DFT results

Q: What does PET-OMat-S (machine-learned potential) give for a (112̄0)-oriented surface of Au-Cu-Sn-Bi compound AuCu₃Sn₂Bi₂ in P3m1 (10.7 Å film)?
A: The γ_surf is 0.59 J/m².

Task: estimate the TASK result for a (110)-oriented surface of AgAlO₂ (silver aluminum oxide) in I4̄2d (7.0 Å film).
Answer: ionization potential (IP) 5.63 eV

Q: What does DFT (LDA) give for a neutral native Sc interstitial in Sc₄InN₃ (scandium indium nitride) in P6₃/mmc (48-atom cell)?
A: The average DOS within approximately ±0.4 eV of the Fermi level is 0.297 states/eV per atom.

Q: What does HISS give for a neutral Rh-on-Hf antisite in YHf2Rh3 in P4/mmm (24-atom cell)?
A: The average DOS within approximately ±0.4 eV of the Fermi level is 0.471 states/eV per atom.

Task: estimate the DFT-r2SCAN result for the Fe-Co-Ni compound FeCo₅Ni₆ in Immm.
Answer: net magnetic moment μ 1.37 Bohr magnetons per atom

Task: estimate the DFT (LDA) result for Pb on the Mo site (14-fold site) in Mo-Cr compound Mo₄Cr₃ in Cmmm (1 in 16) (remark: doubtful: it includes the strain energy of another functional's geometry).
Answer: ΔE_sub 2.14 eV

Q: What does DFT-PBEsol give for the Pt-Ni compound Pt₄Ni in C2/m?
A: The length of lattice vector a is 4.734 Å, the b is 2.728 Å, the unit-cell edge length c is 11.15 Å, the calculated density is 19.54 g/cm3, the average nearest-neighbor distance ⟨dNN⟩ is 2.632 Å and the average distance from Pt to its 12 nearest neighbors is 2.741 Å.

Task: estimate the r2SCAN+D3(BJ) result for LiIrF₆ (lithium iridium fluoride) in R3̄.
Answer: average DOS within approximately ±0.4 eV of the Fermi level 0.422 states/eV per atom, spin polarisation near the Fermi level -99.66 % and maximum local spin moment 1.038 Bohr magnetons

Task: estimate the DFT-PBEsol result for LaSc₃N₂O₃ in Cm (remark: doubtful).
Answer: hole effective mass (harmonic mean over directions) 1.028 m_0

Task: estimate the SCAN+rVV10 result for Sb on the Nb site (next to 4 C and 2 N) in Ti₃NbC₂N₂ in Pm (1 in 4).
Answer: average DOS within approximately ±0.4 eV of the Fermi level 0.355 states/eV per atom

Q: What does DFT-HSE06 give for Ni on the Pd site in V-Pd compound V₇Pd in I4/mmm (1 in 4)?
A: The ΔE_sub is 0.57 eV.

Task: estimate the DFT-PBEsol result for a (110)-oriented surface of Ta-Nb-Cr-Fe compound TaNbCrFe in P4mm (8.6 Å film).
Answer: calculated electronic band gap 0.00 eV